Relaxed structures from a DFT study of these cases:
- tricarbonyl(trimethylenemethane)ruthenium adsorbed on a full inhibitor layer of pyridine (bound by pyridine → pyridine*; 1.9 per nm²) on a disordered RuO2 layer on Ru(0001), with 3.8 OH per nm² (a model of ruthenium's native oxide)
- the reaction Ru(tmm)(CO)3 → Ru(tmm)(CO)2* + CO (Ru(tmm)(CO)3 = tricarbonyl(trimethylenemethane)ruthenium) at a full inhibitor layer of pyridine (bound by pyridine → pyridine*; 1.9 per nm²) on a disordered RuO2 layer on Ru(0001), with 3.8 OH per nm² (a model of ruthenium's native oxide)
- the reaction O-H* + Ru(tmm)(CO)3 → O-Ru(CO)3(tmm·H)* (Ru(tmm)(CO)3 = tricarbonyl(trimethylenemethane)ruthenium) at a full inhibitor layer of pyridine (bound by pyridine → pyridine*; 1.9 per nm²) on a disordered RuO2 layer on Ru(0001), with 3.8 OH per nm² (a model of ruthenium's native oxide)
- the reaction [C5H5N]* + Ru(tmm)(CO)3 → [C5H5N]Ru(tmm)(CO)2* + CO (Ru(tmm)(CO)3 = tricarbonyl(trimethylenemethane)ruthenium) at a full inhibitor layer of pyridine (bound by pyridine → pyridine*; 1.9 per nm²) on a disordered RuO2 layer on Ru(0001), with 3.8 OH per nm² (a model of ruthenium's native oxide)
- tricarbonyl(trimethylenemethane)ruthenium adsorbed on a full inhibitor layer of pyridine (bound by pyridine → pyridine*; 1.9 per nm²), less one molecule per cell, on a disordered RuO2 layer on Ru(0001), with 3.8 OH per nm² (a model of ruthenium's native oxide)
- the reaction Ru(tmm)(CO)3 → Ru(tmm)(CO)2* + CO (Ru(tmm)(CO)3 = tricarbonyl(trimethylenemethane)ruthenium) at a full inhibitor layer of pyridine (bound by pyridine → pyridine*; 1.9 per nm²), less one molecule per cell, on a disordered RuO2 layer on Ru(0001), with 3.8 OH per nm² (a model of ruthenium's native oxide)
- the reaction O-H* + Ru(tmm)(CO)3 → O-Ru(CO)3(tmm·H)* (Ru(tmm)(CO)3 = tricarbonyl(trimethylenemethane)ruthenium) at a full inhibitor layer of pyridine (bound by pyridine → pyridine*; 1.9 per nm²), less one molecule per cell, on a disordered RuO2 layer on Ru(0001), with 3.8 OH per nm² (a model of ruthenium's native oxide)
- the reaction [C5H5N]* + Ru(tmm)(CO)3 → [C5H5N]Ru(tmm)(CO)2* + CO (Ru(tmm)(CO)3 = tricarbonyl(trimethylenemethane)ruthenium) at a full inhibitor layer of pyridine (bound by pyridine → pyridine*; 1.9 per nm²), less one molecule per cell, on a disordered RuO2 layer on Ru(0001), with 3.8 OH per nm² (a model of ruthenium's native oxide)

They can include metastable forms and reference structures, such as a clean host or a free molecule. Learned potentials proposed many of the starting structures, and made any amorphous part.

A slab (C22H27N3O38Ru92, net moment 5.6 μB), relaxed in r2SCAN+rVV10 with the first 25 atoms held:
182
Lattice="13.485 0 0 -6.7425 11.6784 0 0 0 27.5" pbc="T T F"
Ru 1.348 0.779 6
Ru 4.045 0.779 6
Ru 6.742 0.779 6
Ru 9.439 0.779 6
Ru 12.136 0.779 6
Ru 0 3.114 6
Ru 2.697 3.114 6
Ru 5.394 3.114 6
Ru 8.091 3.114 6
Ru 10.788 3.114 6
Ru -1.349 5.45 6
Ru 1.348 5.45 6
Ru 4.045 5.45 6
Ru 6.742 5.45 6
Ru 9.439 5.45 6
Ru -2.697 7.786 6
Ru 0 7.786 6
Ru 2.697 7.786 6
Ru 5.394 7.786 6
Ru 8.091 7.786 6
Ru -4.046 10.121 6
Ru -1.349 10.121 6
Ru 1.348 10.121 6
Ru 4.045 10.121 6
Ru 6.742 10.121 6
Ru 5.391 1.563 8.024
Ru 1.343 3.898 8.033
Ru 9.428 3.877 8.012
Ru -2.673 6.224 8.024
Ru -0.024 6.239 8.041
Ru 8.082 6.255 8.033
Ru -4.048 8.545 8.05
Ru -1.355 8.563 8.04
Ru 1.35 8.563 8.036
Ru 6.744 8.56 8.036
Ru -5.372 10.914 8.036
Ru -2.71 10.895 8.032
Ru -0.003 10.898 8.046
Ru 0.007 1.539 8.076
Ru 8.103 1.55 8.069
Ru 10.786 1.531 8.072
Ru 2.67 1.572 8.077
Ru -1.355 3.899 8.061
Ru 4.041 3.898 8.054
Ru 6.752 3.874 8.055
Ru 2.722 6.239 8.051
Ru 5.393 6.226 8.06
Ru 4.07 8.593 8.075
Ru 2.716 10.88 8.09
Ru 5.395 10.911 8.065
Ru 9.435 5.412 10.009
Ru 1.339 5.525 10.034
Ru 6.676 0.741 10.102
Ru 4.045 0.87 10.1
Ru 8.104 3.036 10.146
Ru 5.402 3.083 10.108
Ru 10.725 3.083 10.056
Ru -0.026 3.182 10.082
Ru 6.758 5.412 10.069
Ru 4.082 5.464 10.148
Ru -2.706 7.722 10.09
Ru -0.029 7.802 10.107
Ru 2.769 7.797 10.113
Ru -3.969 10.047 10.113
Ru 1.244 10.03 10.12
Ru -1.305 10.123 10.108
Ru 6.823 10.256 10.063
Ru 1.317 0.841 10.227
Ru 9.441 0.849 10.211
Ru 12.172 0.853 10.214
Ru 2.615 3.174 10.165
Ru -1.308 5.447 10.24
Ru 5.428 7.713 10.16
Ru 8.144 7.795 10.159
Ru 4.244 10.07 10.288
O 2.575 10.729 11.393
O -0.68 4.196 11.798
O 9.07 2.06 11.893
O 9.52 4.979 11.895
O -2.838 9.773 11.868
O 6.508 0.432 11.989
O 4.016 1.315 11.975
O 6.693 5.031 12.018
O 1.139 6.023 11.999
O 2.268 3.465 12.134
O 5.615 7.469 12.119
O 2.98 7.933 12.114
O 1.338 1.09 12.227
O 12.017 1.26 12.161
O 8.361 7.618 12.223
O 5.055 10.077 12.229
Ru -3.906 11.516 12.303
Ru 6.522 11.466 12.322
Ru 4.15 3.262 12.356
O 4.095 5.306 12.373
Ru 6.759 8.979 12.361
Ru 7.056 2.242 12.531
Ru -3.081 7.905 12.648
Ru 1.633 9.299 12.612
Ru -2.195 5.366 12.746
Ru -0.351 7.415 12.665
Ru -0.898 10.293 12.738
O -5.386 10.375 12.847
Ru 8.153 5.696 13.095
Ru 0.843 4.496 13.202
Ru 2.603 6.393 13.264
Ru 5.724 5.979 13.447
O 5.479 2.624 13.467
O 8.01 3.759 13.621
O -1.52 8.588 13.613
O -0.565 5.758 13.816
O -3.497 6.374 13.817
O 1.224 7.778 13.808
O 0.689 10.448 13.764
O 10.94 3.776 13.866
O -2.442 11.247 13.858
H 7.865 0.357 13.993
H 4.633 0.468 14.015
Ru 9.468 2.453 13.99
O 0.149 2.983 14.038
Ru 11.927 2.061 14.111
O 7.785 1.329 14.187
O 13.113 0.398 14.395
O 10.442 0.863 14.382
H 4.509 9.472 14.425
O 7.226 6.62 14.464
O 4.215 6.859 14.514
N 6.539 9.155 14.493
H 0.506 0.778 14.55
O 2.134 5.018 14.648
H 6.065 3.92 14.735
H -4.905 8.914 14.712
O 5.534 4.709 14.914
H 2.317 2.467 15.063
C 5.367 9.398 15.081
H 3.943 3.216 15.159
C 7.654 9.107 15.237
H 4.148 6.249 15.267
H 9.184 4.972 15.519
C 3.155 2.716 15.716
N 9.079 2.944 15.931
H -1.755 4.424 15.899
H 3.566 1.782 16.121
N 11.888 2.398 16.111
C 8.825 4.234 16.224
C -0.138 6.242 16.266
H 12.022 0.374 16.439
O -1.141 6.771 16.403
C 2.219 7.425 16.361
O 2.393 8.551 16.419
H 8.897 0.968 16.482
C 5.272 9.579 16.455
C -1.707 3.628 16.627
Ru 1.666 5.598 16.603
C 7.638 9.291 16.604
C 8.679 1.984 16.783
H 0.752 2.753 16.791
C 11.921 1.332 16.929
C 2.724 3.538 16.884
H 4.516 4.708 16.884
H 4.304 9.778 16.89
H -4.918 9.243 17.156
C 6.418 9.523 17.228
C 1.396 3.43 17.334
C 3.567 4.554 17.389
C 8.134 4.6 17.363
H 7.917 5.648 17.522
C 8.011 2.288 17.955
C -1.812 3.837 17.991
C 7.715 3.615 18.246
C 11.838 1.474 18.301
H 6.367 9.665 18.302
H 1.145 3.578 18.377
H -1.921 4.848 18.362
H 3.53 4.814 18.441
C 1.335 6.009 18.389
H 7.706 1.483 18.61
C 11.7 2.746 18.846
H 11.867 0.591 18.926
H 7.16 3.872 19.14
O 1.098 6.267 19.483
H 11.617 2.883 19.917

A slab (C22H27N3O38Ru92, net moment 5.7 μB), relaxed in r2SCAN+rVV10 with the first 25 atoms held:
182
Lattice="13.485 0 0 -6.7425 11.6784 0 0 0 27.5" pbc="T T F"
Ru 1.348 0.779 6
Ru 4.045 0.779 6
Ru 6.742 0.779 6
Ru 9.439 0.779 6
Ru 12.136 0.779 6
Ru 0 3.114 6
Ru 2.697 3.114 6
Ru 5.394 3.114 6
Ru 8.091 3.114 6
Ru 10.788 3.114 6
Ru -1.349 5.45 6
Ru 1.348 5.45 6
Ru 4.045 5.45 6
Ru 6.742 5.45 6
Ru 9.439 5.45 6
Ru -2.697 7.786 6
Ru 0 7.786 6
Ru 2.697 7.786 6
Ru 5.394 7.786 6
Ru 8.091 7.786 6
Ru -4.046 10.121 6
Ru -1.349 10.121 6
Ru 1.348 10.121 6
Ru 4.045 10.121 6
Ru 6.742 10.121 6
Ru 5.39 1.564 8.025
Ru 1.342 3.899 8.033
Ru 9.429 3.877 8.011
Ru -2.673 6.224 8.024
Ru -0.024 6.24 8.041
Ru 8.082 6.256 8.033
Ru -1.355 8.562 8.04
Ru 1.35 8.562 8.036
Ru 6.744 8.56 8.036
Ru -5.372 10.913 8.036
Ru -2.71 10.896 8.032
Ru -0.002 10.899 8.045
Ru 0.007 1.539 8.076
Ru 8.102 1.55 8.069
Ru 10.786 1.531 8.072
Ru 2.67 1.572 8.077
Ru -1.355 3.899 8.062
Ru 4.041 3.898 8.054
Ru 6.752 3.874 8.056
Ru 2.722 6.239 8.051
Ru 5.392 6.226 8.06
Ru -4.048 8.545 8.051
Ru 4.07 8.592 8.075
Ru 2.717 10.88 8.089
Ru 5.395 10.911 8.066
Ru 9.435 5.411 10.008
Ru 1.339 5.526 10.034
Ru 6.674 0.741 10.103
Ru 4.045 0.868 10.101
Ru 8.103 3.04 10.141
Ru 5.401 3.084 10.109
Ru 10.724 3.083 10.057
Ru -0.026 3.181 10.082
Ru 6.757 5.412 10.07
Ru 4.081 5.462 10.147
Ru -2.706 7.721 10.091
Ru -0.03 7.803 10.107
Ru 2.769 7.797 10.114
Ru -3.962 10.045 10.116
Ru 1.245 10.031 10.117
Ru -1.303 10.126 10.103
Ru 6.824 10.254 10.064
Ru 1.316 0.84 10.226
Ru 9.441 0.849 10.211
Ru 12.171 0.855 10.214
Ru 2.614 3.174 10.165
Ru -1.307 5.449 10.241
Ru 5.427 7.712 10.16
Ru 8.142 7.796 10.16
Ru 4.243 10.07 10.288
O 2.573 10.727 11.394
O -0.682 4.195 11.796
O 9.076 2.048 11.895
O 9.517 4.974 11.892
O -2.854 9.767 11.877
O 6.501 0.426 11.989
O 4.013 1.314 11.976
O 6.688 5.025 12.019
O 1.136 6.022 11.999
O 2.263 3.463 12.133
O 5.612 7.464 12.12
O 2.978 7.932 12.115
O 1.334 1.088 12.226
O 12.015 1.258 12.162
O 8.356 7.613 12.225
O 5.051 10.075 12.23
Ru -3.91 11.515 12.307
Ru 6.517 11.463 12.324
Ru 4.143 3.259 12.355
O 4.091 5.304 12.375
Ru 6.755 8.977 12.363
Ru 7.062 2.233 12.529
Ru 1.628 9.295 12.609
Ru -2.197 5.361 12.745
Ru -0.357 7.413 12.664
Ru -3.088 7.899 12.65
Ru -0.906 10.286 12.735
O -5.392 10.374 12.851
Ru 8.149 5.688 13.096
Ru 0.84 4.495 13.202
Ru 2.599 6.391 13.263
Ru 5.723 5.977 13.449
O 5.482 2.622 13.467
O 8.014 3.747 13.61
O -1.527 8.583 13.615
O -0.569 5.755 13.816
O -3.502 6.366 13.817
O 1.22 7.775 13.807
O 0.682 10.443 13.76
O 10.936 3.769 13.861
O -2.444 11.246 13.859
H 7.862 0.344 13.99
H 4.634 0.467 14.012
Ru 9.467 2.442 13.986
O 0.148 2.981 14.038
Ru 11.925 2.059 14.11
O 7.785 1.317 14.184
O 13.112 0.396 14.397
O 10.439 0.856 14.384
H 4.505 9.476 14.424
O 7.226 6.612 14.466
O 4.212 6.861 14.513
N 6.533 9.151 14.494
H 0.505 0.776 14.552
O 2.129 5.018 14.649
H 5.907 3.855 14.671
H -4.912 8.904 14.714
O 5.524 4.712 14.918
H 2.281 2.454 15.071
H 3.901 3.211 15.145
C 5.362 9.4 15.08
C 7.649 9.102 15.238
H 4.146 6.241 15.258
H 9.174 4.964 15.516
C 3.126 2.706 15.714
N 9.066 2.937 15.93
H -1.759 4.43 15.886
H 3.548 1.775 16.114
N 11.878 2.403 16.107
C 8.805 4.226 16.217
C -0.141 6.246 16.267
H 12.006 0.381 16.445
O -1.143 6.779 16.401
C 2.221 7.42 16.364
O 2.397 8.545 16.422
H 8.878 0.961 16.481
C 5.267 9.587 16.454
C -1.718 3.636 16.617
Ru 1.66 5.595 16.605
C 7.632 9.289 16.605
C 8.655 1.978 16.777
H 0.729 2.755 16.797
C 11.904 1.341 16.93
C 2.705 3.53 16.885
H 4.504 4.691 16.881
H 4.3 9.791 16.888
H -4.924 9.24 17.157
C 6.413 9.529 17.228
C 1.378 3.429 17.339
C 8.094 4.593 17.344
C 3.555 4.541 17.388
H 7.871 5.641 17.496
C 7.967 2.282 17.937
C -1.834 3.851 17.979
C 7.662 3.608 18.22
C 11.807 1.489 18.301
H -1.945 4.864 18.346
H 6.363 9.676 18.301
H 1.131 3.578 18.383
H 3.523 4.799 18.441
C 1.331 6.007 18.391
H 7.652 1.478 18.589
C 11.667 2.763 18.84
H 11.829 0.608 18.93
H 7.09 3.865 19.103
O 1.106 6.258 19.489
H 11.574 2.904 19.909

A slab (C21H27N3O37Ru92, net moment 2 μB), relaxed in r2SCAN+rVV10 with the first 25 atoms held:
180
Lattice="13.485 0 0 -6.7425 11.6784 0 0 0 27.5" pbc="T T F"
Ru 1.348 0.779 6
Ru 4.045 0.779 6
Ru 6.742 0.779 6
Ru 9.439 0.779 6
Ru 12.136 0.779 6
Ru 0 3.114 6
Ru 2.697 3.114 6
Ru 5.394 3.114 6
Ru 8.091 3.114 6
Ru 10.788 3.114 6
Ru -1.349 5.45 6
Ru 1.348 5.45 6
Ru 4.045 5.45 6
Ru 6.742 5.45 6
Ru 9.439 5.45 6
Ru -2.697 7.786 6
Ru 0 7.786 6
Ru 2.697 7.786 6
Ru 5.394 7.786 6
Ru 8.091 7.786 6
Ru -4.046 10.121 6
Ru -1.349 10.121 6
Ru 1.348 10.121 6
Ru 4.045 10.121 6
Ru 6.742 10.121 6
Ru 5.389 1.567 8.021
Ru 1.34 3.9 8.033
Ru 9.425 3.873 8.016
Ru -2.672 6.221 8.025
Ru -0.025 6.241 8.036
Ru 8.082 6.252 8.034
Ru -4.046 8.541 8.044
Ru -1.353 8.557 8.034
Ru 1.353 8.577 8.042
Ru 6.743 8.557 8.039
Ru -5.375 10.91 8.029
Ru -2.712 10.903 8.018
Ru 0.008 10.903 8.043
Ru 0.003 1.537 8.069
Ru 10.782 1.528 8.078
Ru 2.671 1.571 8.074
Ru 8.104 1.551 8.075
Ru -1.357 3.901 8.058
Ru 4.042 3.901 8.052
Ru 6.752 3.872 8.057
Ru 2.718 6.246 8.052
Ru 5.393 6.231 8.065
Ru 4.072 8.593 8.087
Ru 2.723 10.88 8.079
Ru 5.393 10.906 8.077
Ru 9.433 5.405 10.012
Ru 1.334 5.529 10.033
Ru 6.671 0.745 10.099
Ru 4.046 0.872 10.101
Ru 5.398 3.085 10.109
Ru 10.731 3.083 10.057
Ru -0.033 3.178 10.073
Ru 2.621 3.173 10.149
Ru 6.755 5.406 10.073
Ru 4.071 5.471 10.146
Ru -2.708 7.713 10.083
Ru -0.022 7.821 10.114
Ru 2.757 7.801 10.13
Ru 8.139 7.795 10.15
Ru -3.954 10.04 10.099
Ru -1.304 10.137 10.065
Ru 1.252 10.053 10.14
Ru 6.826 10.236 10.07
Ru 1.306 0.839 10.207
Ru 9.435 0.835 10.234
Ru 12.165 0.85 10.214
Ru 8.109 3.027 10.164
Ru -1.315 5.455 10.239
Ru 5.426 7.716 10.186
Ru 4.239 10.061 10.318
O 2.585 10.736 11.415
O -0.686 4.181 11.797
O 9.034 2.037 11.915
O 9.502 4.95 11.894
O -2.926 9.729 11.868
O 6.492 0.428 11.987
O 4.013 1.331 11.975
O 6.673 4.99 12.02
O 1.109 6.023 12.004
O 2.252 3.453 12.099
O 2.89 7.9 12.123
O 1.323 1.091 12.193
O 11.992 1.238 12.174
O 5.628 7.454 12.154
O 8.355 7.574 12.218
O 4.042 5.321 12.345
O 5.073 10.053 12.27
Ru 6.504 11.447 12.319
Ru -3.918 11.531 12.268
Ru 4.135 3.277 12.362
Ru 6.788 8.964 12.385
Ru 7.044 2.232 12.578
Ru -0.399 7.345 12.596
Ru -3.127 7.857 12.633
Ru -1.026 10.298 12.636
Ru -2.208 5.343 12.746
Ru 1.568 9.283 12.699
O -5.382 10.395 12.8
Ru 8.129 5.652 13.107
Ru 0.82 4.448 13.156
Ru 2.561 6.364 13.282
O 5.44 2.602 13.5
Ru 5.696 5.927 13.454
O 8.009 3.74 13.639
O -1.54 8.569 13.586
O -0.582 5.725 13.821
O -3.519 6.332 13.824
O -2.512 11.231 13.847
O 10.972 3.761 13.852
O 1.015 7.824 13.916
O 0.432 10.471 13.858
H 4.569 0.446 14.029
Ru 9.489 2.472 14.018
O 0.188 2.918 13.978
H 3.721 9.024 14.025
H 7.805 0.377 14.056
Ru 11.969 2.048 14.099
O 7.789 1.347 14.248
H 3.126 10.714 14.177
O 13.11 0.358 14.383
H -4.469 8.755 14.394
C 2.908 9.659 14.355
O 10.485 0.92 14.508
O 7.186 6.556 14.477
O 4.194 6.79 14.497
H 0.51 0.699 14.584
O 2.231 4.785 14.612
N 6.988 9.112 14.61
H 5.636 3.775 14.675
O 5.452 4.696 14.931
H 5.037 9.578 15.023
C 8.227 8.982 15.102
H 4.134 6.129 15.211
Ru -0.234 9.145 15.346
H 1.771 5.102 15.401
H 9.493 5.037 15.472
C 6.01 9.419 15.455
H -1.04 4.458 15.834
C 2.491 9.387 15.756
N 9.275 3.035 15.955
H 1.242 11.137 16.01
N -1.351 2.433 16.095
C 9.192 4.345 16.247
H 3.955 7.911 16.24
C 1.338 10.1 16.334
C -1.353 10.235 16.278
C -4.957 9.12 16.44
H 11.848 0.435 16.479
H 9.037 1.093 16.592
C -1.064 3.657 16.566
C -0.522 7.863 16.628
C 3.115 8.499 16.563
H -3.933 9.004 16.767
C 6.221 9.558 16.822
C 12.08 1.387 16.935
C 8.94 2.128 16.887
O -2.011 10.908 16.943
C 7.498 9.408 17.328
H 1.299 10.03 17.42
C 8.744 4.786 17.479
O -0.648 7.066 17.455
H 5.372 9.781 17.456
H 2.781 8.387 17.59
H 8.669 5.851 17.652
C -0.835 3.87 17.915
C 8.5 2.505 18.141
C 12.311 1.534 18.29
H -0.623 4.872 18.257
C 8.385 3.857 18.443
H 7.697 9.52 18.388
C -0.887 2.795 18.792
H 12.261 0.664 18.932
H 8.236 1.739 18.859
H 8.018 4.177 19.41
H -0.704 2.941 19.849

A slab (C17H22N2O38Ru92, net moment 5.7 μB), relaxed in r2SCAN+rVV10 with the first 25 atoms held:
171
Lattice="13.485 0 0 -6.7425 11.6784 0 0 0 27.5" pbc="T T F"
Ru 1.348 0.779 6
Ru 4.045 0.779 6
Ru 6.742 0.779 6
Ru 9.439 0.779 6
Ru 12.136 0.779 6
Ru 0 3.114 6
Ru 2.697 3.114 6
Ru 5.394 3.114 6
Ru 8.091 3.114 6
Ru 10.788 3.114 6
Ru -1.349 5.45 6
Ru 1.348 5.45 6
Ru 4.045 5.45 6
Ru 6.742 5.45 6
Ru 9.439 5.45 6
Ru -2.697 7.786 6
Ru 0 7.786 6
Ru 2.697 7.786 6
Ru 5.394 7.786 6
Ru 8.091 7.786 6
Ru -4.046 10.121 6
Ru -1.349 10.121 6
Ru 1.348 10.121 6
Ru 4.045 10.121 6
Ru 6.742 10.121 6
Ru 5.387 1.562 8.028
Ru 1.342 3.898 8.031
Ru 9.427 3.877 8.017
Ru -2.676 6.224 8.023
Ru -0.024 6.24 8.039
Ru 8.083 6.247 8.035
Ru -4.044 8.548 8.046
Ru -1.353 8.565 8.043
Ru 1.349 8.564 8.036
Ru 6.743 8.56 8.02
Ru -5.373 10.917 8.034
Ru -2.707 10.896 8.036
Ru 0.008 1.538 8.078
Ru 10.785 1.531 8.077
Ru 2.669 1.568 8.076
Ru 8.103 1.551 8.074
Ru -1.358 3.897 8.06
Ru 4.045 3.898 8.053
Ru 6.751 3.872 8.055
Ru 2.723 6.236 8.05
Ru 5.397 6.222 8.055
Ru 4.07 8.594 8.071
Ru -0.002 10.895 8.055
Ru 2.714 10.881 8.093
Ru 5.393 10.916 8.064
Ru 9.436 5.416 10.018
Ru 1.338 5.525 10.032
Ru 6.679 0.743 10.1
Ru 4.039 0.866 10.109
Ru 5.403 3.082 10.113
Ru 10.729 3.083 10.061
Ru -0.029 3.179 10.077
Ru 6.759 5.405 10.08
Ru 4.088 5.465 10.148
Ru -2.703 7.723 10.089
Ru 5.418 7.712 10.149
Ru -0.03 7.799 10.111
Ru 2.767 7.792 10.103
Ru 8.152 7.79 10.131
Ru 1.246 10.024 10.136
Ru -3.966 10.058 10.115
Ru -1.305 10.129 10.123
Ru 6.823 10.248 10.055
Ru 1.317 0.829 10.23
Ru 12.168 0.847 10.212
Ru 9.438 0.853 10.221
Ru 8.104 3.034 10.163
Ru 2.616 3.167 10.154
Ru -1.308 5.449 10.216
Ru 4.241 10.07 10.283
O 2.584 10.736 11.395
O -0.689 4.222 11.786
O 9.06 2.106 11.899
O 9.506 5.025 11.918
O -2.824 9.8 11.864
O 6.53 0.502 11.999
O 4.007 1.306 11.99
O 6.7 5.07 12.049
O 1.142 6.032 11.996
O 2.251 3.444 12.099
O 5.608 7.49 12.079
O 2.956 7.914 12.089
O 11.98 1.215 12.162
O 8.419 7.636 12.155
Ru 6.804 8.978 12.244
O 5.082 10.036 12.232
O 1.334 1.05 12.251
Ru 6.521 11.447 12.347
Ru 4.135 3.265 12.356
O 4.1 5.298 12.362
Ru -3.911 11.508 12.366
Ru 7.059 2.315 12.568
Ru -3.047 7.943 12.646
Ru 1.65 9.31 12.644
Ru -2.19 5.412 12.736
Ru -0.33 7.427 12.677
Ru -0.87 10.34 12.74
O -5.425 10.3 12.915
Ru 0.833 4.467 13.141
Ru 8.153 5.78 13.114
Ru 2.61 6.4 13.254
Ru 5.712 6.057 13.445
O 5.476 2.714 13.478
O -1.484 8.63 13.608
O 8.026 3.842 13.669
O 10.983 3.812 13.845
O -0.553 5.764 13.808
O -3.481 6.426 13.818
O 1.235 7.79 13.82
O 0.713 10.5 13.758
O 0.144 2.923 13.916
O -2.425 11.236 13.857
H 7.874 0.443 14.035
Ru 9.477 2.532 14.015
H 4.616 0.456 14.071
Ru 11.937 2.062 14.086
O 7.78 1.412 14.226
O 7.177 6.901 14.343
O 12.929 0.251 14.387
O 10.413 0.943 14.465
O 4.195 6.959 14.474
O 2.253 4.82 14.588
H 5.464 11.332 14.629
H 6.134 4.068 14.795
O 5.563 4.838 14.932
H 4.145 6.441 15.292
H 1.822 5.143 15.391
H 1.708 2.149 15.501
H 4.028 3.019 15.55
H -0.992 4.533 15.62
H 9.561 5.05 15.554
N 9.205 3.052 15.96
N -1.408 2.556 16.059
C 2.029 1.356 16.168
C 4.297 2.175 16.173
H 1.309 0.564 16.334
C 3.419 1.05 16.265
H 5.361 2.026 16.33
C 9.16 4.356 16.283
C -1.102 3.813 16.422
H 8.795 1.106 16.5
H 11.668 0.625 16.645
C 8.735 2.135 16.825
C 11.918 1.614 17.001
C 3.769 0.09 17.265
H -1.924 11.566 17.441
C 8.614 4.786 17.479
H -3.655 10.949 17.456
O 2.176 4.977 17.714
H 8.573 5.848 17.681
C -0.968 4.166 17.753
C 2.494 3.886 17.889
Ru 3.076 2.078 18.042
C 8.189 2.502 18.04
H -0.728 5.191 18.002
C 12.043 1.902 18.346
C 8.111 3.85 18.371
H 7.812 1.738 18.706
C -1.14 3.201 18.734
H 11.911 1.112 19.073
C 4.522 2.372 19.247
C 1.829 1.419 19.333
H 7.656 4.158 19.303
H -1.032 3.45 19.782
O 5.417 2.535 19.948
O 1.098 0.992 20.108
